When a defect pair of hafnium-site magnesium and hafnium-site magnesium in o-HfO2 (No. 29) (minimum-energy configuration at every charge state) is calculated with r²SCAN (remark: not checked against measurements), the charge-state -2 relaxation volume, Fermi level pinned to the valence band edge is 4.5 Å3, the defect relaxation volume in charge state -2 at E_F = E_CBM is 0.9 Å3, the strain derivative of the defect formation energy, dE_f/dε, for biaxial tension in the (001) plane, q = -2, E_F at the VBM is 16 meV/% and the dE^f/dε under [100] uniaxial tension, charge state -2, E_F = E_V is 78 meV/%.

We ran HSE on Zn on Si's site next to interstitial Ni in diamond cubic Si (Fd-3m) (charge -1, spin 1/2, about Cs symmetry, nucleus: Zn with 4 Si at 2.31 to 2.52 Å and 1 Ni at 2.38 Å, part of the defect, 2.38 Å from the atom with the most spin) and found that its ⁶⁷Zn quadrupolar coupling constant C_Q is 32.5 MHz, its electric field gradient asymmetry parameter is 0.60, its spin-up minus spin-down electron count in the atom's Voronoi cell is 0.089 electrons, its atomic p spin population ρ_p (PAW sphere) is 0.038 electrons and its integrated d spin density inside the atomic PAW sphere is -0.002 electrons.

We ran r2SCAN+rVV10 on GaN(10-10) bearing one F on each top Ga and one H on each top N, with 4.1 × 10¹⁴ N cm⁻² replaced by 3 F each (cell area 0.99 nm²) and found that its initial-state mean Bader charge of the surface gallium atoms that go on to bond 2 added F is 1.75 e, its average Bader charge on surface Ga atoms with 2 added F, after surface modification is 1.88 e, its mean Ga–N back-bond length before modification, for back bonds that stay intact, surface Ga bonded to 2 of the added F is 1.942 Å and its avg. Ga-N back bond length, modified surface, intact bonds, surface Ga with 2 added F is 1.927 Å.

When the band of the Si-O stretch of O bonded to Hf and Si (mixed with the Hf-O stretch of O bonded to Hf and Si; one mode per cell) at the reacting site before the step O-HfI3* + H → O-HfI2* + HI (earlier: HfI4 binds at O-H and loses I as HI) on α-cristobalite SiO2(101) with a single-silanol density of 4.9 nm⁻² (simulation cell of 1.6 nm²) is calculated with r2SCAN+rVV10, the mean internuclear distance r of the bonds taking part in the stretch is 1.622 Å, the longitudinal Cartesian force constant between the bonded atoms is 22.3 eV/Å² and the relative weight of the specified vibration in the band is 52 %.

We ran LDA on Bi/Sc co-doped CaTiO3 perovskite (2 Bi replacing Ca and 2 Sc replacing Ti per 8 f.u.) (single quasirandom supercell with P1 symmetry at zero stress, pseudocubic axes a, b, c from shortest to longest) (remark: not checked against measurements; the perovskite cell's tilts and polarity may come from its cation order; the cell is polar, so this may be a frozen ferroelectric's response; includes local shifts around the defects) and found that its point-charge polarization with formal ionic charges is 12.3 μC cm⁻².

We ran r2SCAN+rVV10 on rescaled rev-vdW-DF2 geometries on F_i beneath the ferromagnetic Ni(111) surface (F adlayer at 10.5 at./nm² (5 at./cell), most weakly held atom buried at its energetically preferred site no more than 2.15 Å down, rest of the layer still on the surface) (remark: the same calculation in rev-vdW-DF2 missed its lab check on pure metals) and found that its E − E(F on surface) is 3.68 eV.

We ran HSE06 on r2SCAN+rVV10 geometries on antipolar Pbca-HfO2 with 6.25% of the host cations replaced by yttrium and 1.56% of the oxygen sites left vacant to compensate (film constrained in plane to the (111) net of the polar phase, biaxially strained by +2%, own lowest-energy orientation, alloy modeled by one Hf30Y2O63 SQS) (remark: not checked against measurements) and found that its highest occupied energy level vs. that of the ferroelectric Pca2_1 film, aligned on the anions is -0.09 eV and its conduction-band offset relative to the polar Pca21 film (anion-aligned) is 0.47 eV.

When a defect pair of silicon-site titanium and a missing nitrogen atom in β-Si3N4 (N site type: 3 × Si at mean 1.74 Å, spin polarization 0 μB at q = -1 and 1 μB at q = -2, metastable minimum used for q = -1) is calculated with r²SCAN (remark: this method missed its lab check), the (2−/−) charge transition level above the VBM is 3.24 eV and the (2−/−) charge transition level below the CBM is 1.75 eV.

When aluminum-site rhenium in corundum (Al2O3) (charge +1, spin 3/2, about C3 symmetry, nucleus: Al with 6 O at 1.82 to 2.01 Å, 2.87 Å from the atom with the most spin, mean of 3 alike) is calculated with r2SCAN on HSE06 geometries (remark: the isotropic part lacks core polarization), the isotropic component of the aluminum-27 hyperfine interaction is 5.62 MHz and the ²⁷Al dipolar hyperfine coupling b (A_∥ = a_iso + 2b) is 0.76 MHz.

When the reaction Si-Si + HCl → Si-Cl + H-Si of one molecule with one Si-Si bond in silicon-rich hydrogenated amorphous silicon nitride (SiN:H) with 13% H (modelled as Si52N56H16) (at one 2.28 Å bond picked as typical, with the attacked Si bonded to 2 N and 2 Si, and the leaving Si to 2 N and 2 Si at angles of 86°, 102° and 119° to the bond) is calculated with r2SCAN+rVV10 (remark: the glass is a bond-switching model; other bonds change too; the highest of 2 saddles; the attacked bond doesn't fully break), the change in zero-point energy from the isolated gas molecule and empty glass to the transition state is -0.01 eV.

We ran harmonic transition-state theory on RPBE//rev-vdW-DF2 on the elementary step AlCl3* + * → AlCl2* + Cl* on Mo(110) (remark: it probably has a faster way to split; no saddle, as the path falls straight to the products; further bonds break past the saddle) and found that its log10 of the forward rate coefficient in s⁻¹ at 200 °C is 5.7, its log10 of the forward rate coefficient in s⁻¹ at 300 °C is 6.8, its log10 of the forward rate coefficient in s⁻¹ at 400 °C is 7.5, its 300 °C reverse rate constant per site at unit coverages, log10(k/s⁻¹) is 4.6 and its log10 of the reaction probability per gas-surface collision at 300 °C is 0.0.

We ran r2SCAN ΔSCF on r2SCAN+rVV10 geometries on a surface O atom (bonded to H and 3 Cu; donating an H bond to O, donating an H bond to S; 0.1 Å below the adsorbate-free surface's top heavy atom) beside reacted MeSO3H (split into CH3O3S (on Cu) and H (on O)) on pristine Cu2O (111) facet (at a coverage of 0.81/nm²) (remark: its lab check passed, but had no case like this; another termination may be more stable; the surface is metastable, as it has a lower form; includes a rearrangement of the slab; other products may be lower) and found that its O 1s binding energy (referenced to the vacuum level of the adsorbate-free surface, calibrated to one measured line) is 537.48 eV, its XPS chemical shift of O 1s from the substrate component is 1.75 eV, its O 1s XPS shift due to initial-state effects, measured from the substrate's own peak is 0.78 eV and its final-state relaxation term in BE(O 1s) − BE(substrate O 1s) is 0.97 eV.

We ran binary-encounter-Bethe (BEB) theory on G0W0 levels//ωB97X-D3(BJ) on gaseous GeCl3(NC4H8) (name: trichloro(pyrrolidino)germane) (remark: not checked against measurements) and found that its 70 eV total electron ionisation (EI) cross-section is 25.9 Å², its 100 eV total electron ionisation (EI) cross-section is 25.0 Å², its 200 eV total electron ionisation (EI) cross-section is 19.4 Å², its 500 eV total electron ionisation (EI) cross-section is 11.2 Å² and its 1000 eV total electron ionisation (EI) cross-section is 6.74 Å².

We ran HISS on Sr on Zr's site in monoclinic ZrO2 (P21/c) (net spin 1 μB at charge +1 and 0 μB at charge 0) (remark: the same atoms are lower as another defect; such values missed their lab check) and found that its E_em for electron capture at q = +1 (vertical, if radiative) is 3.28 eV.

We ran r2SCAN on HSE06 geometries on a defect pair of silicon-site vanadium and a carbon self-interstitial in 4H-SiC (4H polytype, charge +1, spin 1, on the quasi-cubic site of Si, about C3v symmetry, nucleus: C with 4 Si at 1.85 to 1.89 Å, 3.89 Å from the atom with the most spin, mean of 6 alike) (remark: the ground state is unsure; in a test radical the isotropic part was over 25% off the all-electron value) and found that its isotropic HFCC for ¹³C is 4.26 MHz and its axial component b of the carbon-13 hyperfine tensor (A∥ = a + 2b) is 0.82 MHz.

We ran r2SCAN on an unrelaxed geometry taken from a crystal on gaseous Os(tmeda)(acac)2 (from the P-1 crystal, 2 f.u. per primitive cell, hypothetical, assumed isostructural with the Ru analogue) and found that its relative energy of the S = 1 state with respect to the S = 0 state is 146 kJ/mol.

When the ligand transfer F* + SiHCl(CH3)2 → Cl* + SiHF(CH3)2, which hands Cl to a top Li atom (originally bonded to 5 F) on LiF(100) (1.18 nm² cell) is calculated with HSE06-D3(BJ)//r2SCAN+rVV10 (remark: not checked against measurements; the product has a lower form), the reaction energy ΔE = E(separated products) − E(separated reactants) is 1.47 eV and the energy to desorb the gaseous product is 1.23 eV.

We ran r²SCAN on carbon-site iron in Si2CN4 (No. 41) (remark: this charge state isn't settled) and found that its Q_Bader(Fe), q = +1 is 1.48 e, its Q_Bader(Fe), q = 0 is 1.42 e, its Q_Bader(Fe), q = -1 is 1.37 e and its Q_Bader(Fe), q = -2 is 1.15 e.

When C on O's site with added F near the interface of amorphous HfO2 on amorphous InGaZnO4 (0.9 Å into the amorphous InGaZnO4 from interface 1) is calculated with HSE (remark: one site in one model; includes a wider rearrangement of the stack; an unsure charge correction; not checked against measurements), the binding energy of F relative to a free F atom (positive if bound), charge state +3 before and after binding is 4.61 eV and the dissociation energy for release of a free F atom, E_F = E_CBM of a-InGaZnO4 is 4.13 eV.

When F on O's site next to a vacancy of Ga in beta-Ga2O3 (C2/m) (on the Ga site with 4 O neighbours at a mean 1.84 Å and the O site with 3 Ga neighbours at a mean 1.91 Å, net spin 1 μB at charge -1 and 0 μB at charge -2, in a metastable form at charge -1) is calculated with r2SCAN + one-dimensional multiphonon theory with HSE06 coupling (remark: the host also self-traps holes; from an extrapolated curve; other routes probably dominate; such values missed their lab check badly, and real capture can be far faster), the direct MPE hole capture cross section at room temperature (initial charge -2) is 5e-15 cm².

We ran transition-state theory on r2SCAN+rVV10 with RPBE's prefactor on a single Mg adatom at an A step (with a square microfacet) of Co(0001) (remark: this method missed its lab check on barriers) and found that its single-path rate of adatom descent at the step via the hopping mechanism at 25 °C is 3.4 s⁻¹, its single-path rate of adatom descent at the step via the hopping mechanism at 100 °C is 800 s⁻¹, its single-path rate of adatom descent at the step via the hopping mechanism at 250 °C is 400000 s⁻¹ and its single-path rate of adatom descent at the step via the hopping mechanism at 400 °C is 1.3e+07 s⁻¹.

When the reaction O2* → 2 O* on Al/Cu-terminated θ-CuAl2(101) is calculated with r2SCAN+rVV10//rev-vdW-DF2 (remark: the same calculation in rev-vdW-DF2 missed its lab check; it probably has a faster way to split), the E_TS − E_IS, with the adsorbed reactant as initial state is 0.14 eV and the transition-state energy referenced to the vapour-phase reactant is -2.87 eV.

When the reaction SiC(CH3)(CHC(CH3)(O))(O)* → acac* + Si* on Rh(100) (acac: acetylacetonate) is calculated with RPBE//rev-vdW-DF2 (remark: not checked against measurements), the ΔE_rxn (species adsorbed separately) is -1.50 eV.

We ran binary-encounter-Bethe (BEB) theory on G0W0 levels//ωB97X-D3(BJ) on gaseous BMeCl (name: chloro(methyl)boron) (remark: not checked against measurements) and found that its 10 eV total electron ionisation (EI) cross-section is 0.205 Å², its 12 eV total electron ionisation (EI) cross-section is 0.430 Å², its 15 eV total electron ionisation (EI) cross-section is 1.21 Å², its 20 eV total electron ionisation (EI) cross-section is 3.29 Å², its 30 eV total electron ionisation (EI) cross-section is 6.11 Å² and its 50 eV total electron ionisation (EI) cross-section is 8.26 Å².